| Compound | System | Theory | Remark | Result |
|---|---|---|---|---|
| amorphous SiO2 with 4.1 OH/nm² | reaction BuCCH → C6H10(HO)* (in which the surface's Si-O bond parts, with what it took from the surface in brackets; BuCCH = 1-hexyne), 10 Pa gas pressure, 1.45 nm² cell | transition-state theory on optB88-vdW//r2SCAN+rVV10 | r2SCAN+rVV10 missed its lab check on sticking probabilities; one patch of a glass that a learned potential made; the slab has a lower form; with estimated vibrations | log10 of the rate constant from the adsorbed state in s⁻¹ at 250 °C -10.1 |
| amorphous Si3N4 with 4.3 NH2 and 4.3 NH per 100 Å² of surface | reaction N-H* + SiH3Cl → N-SiH2Cl* + H2, 10 Pa gas pressure, 1.16 nm² cell | transition-state theory on optB88-vdW//r2SCAN+rVV10 | r2SCAN+rVV10 missed its lab check on sticking probabilities; its edge-sharing tetrahedra may be unusually reactive; one patch of a glass that a learned potential made; other bonds change too; the slab has a lower form; with estimated vibrations | log10 of the rate constant from the adsorbed state in s⁻¹ at 250 °C -1.2 |
| amorphous HfO2 with 6.7 OH/nm² | reaction O-H* + HfCp2Cl2 → O-Hf(C5H5)Cl2* + CpH (HfCp2Cl2 = dichlorobis(cyclopentadienyl)hafnium), 10 Pa gas pressure, 1.19 nm² cell | transition-state theory on HSE06-D3(BJ)//r2SCAN+rVV10 | r2SCAN+rVV10 missed its lab check on sticking probabilities; one patch of a glass that a learned potential made; with estimated vibrations | log10 of the rate constant from the adsorbed state in s⁻¹ at 250 °C 3.2 |
| Ru (0001), bare | reaction HfCp(NMe2)3 → Hf(C5H5)(NMe2)2* + NMe2* (HfCp(NMe2)3 = (cyclopentadienyl)tris(dimethylamido)hafnium) at a full inhibitor layer of hexanethiol (bound by HexSH → C6H13S* + ½ H2; 5.7 per nm²), 10 Pa gas pressure, 1.57 nm² cell | transition-state theory on optB88-vdW//r2SCAN+rVV10 | not checked against measurements; a structure isn't fully relaxed; a surface atom is drawn up, over an unknown barrier; from a constrained structure, not a true saddle; the inhibitors move aside, over an unknown barrier; with estimated vibrations | log10 of the rate constant from the adsorbed state in s⁻¹ at 250 °C -56.1 |
| W (110), bare | reaction ethanedithiol → C2H5S2* + H* (by S-H scission; ethanedithiol = 1,2-ethanedithiol), 10 Pa gas pressure, 1.13 nm² cell | transition-state theory on optB88-vdW//r2SCAN+rVV10 | r2SCAN+rVV10 missed its lab check on sticking probabilities; with estimated vibrations | log10 of the rate constant from the adsorbed state in s⁻¹ at 250 °C 10.8 |
| amorphous Al2O3 with 7.2 OH/nm² | reaction Mo(CO)6 → Mo(CO)5* + CO at a full inhibitor layer of isopropanol (bound by iPrOH + OH* → C3H7O* + H2O; 3.6 per nm²), 10 Pa gas pressure, 1.11 nm² cell | transition-state theory on ωB97M-V//r2SCAN+rVV10 | not checked against measurements; a surface atom is drawn up, over an unknown barrier; from a constrained structure, not a true saddle; one patch of a glass that a learned potential made; the slab has a lower form; with estimated vibrations | log10 of the rate constant from the adsorbed state in s⁻¹ at 250 °C -32.4 |
| bare TiN(100) surface | reaction [C6H5N]H* + MoF6 → [C6H5N]MoF5* + HF at a full inhibitor layer of aniline (bound by aniline → C6H6N* + ½ H2; 4.5 per nm²), less one molecule per cell,, 10 Pa gas pressure, 1.78 nm² cell | transition-state theory on rev-vdW-DF2//r2SCAN+rVV10 | not checked against measurements; from a constrained structure, not a true saddle; the adsorbed precursor is ionized, so this holds only at about one per cell; the top may be a constrained point on the way into the layer; with estimated vibrations | log10 of the rate constant from the adsorbed state in s⁻¹ at 400 °C 9.4 |